a Si vacancy near the interface of Si4O5N2 on Si(001), 2.1 Å into the Si from interface 1, at a site bonded to 4 Si | HSE06 (remark: one site in one model; a nearby site is lower; a lower state of another sort isn't counted; a broken-symmetry spin state; this method missed its lab check) | Et − Ev (0/-1), a-Si4O5N2: 3.30 eV | depth of the (0/-1) defect level below the conduction band edge of amorphous Si4O5N2: 2.70 eV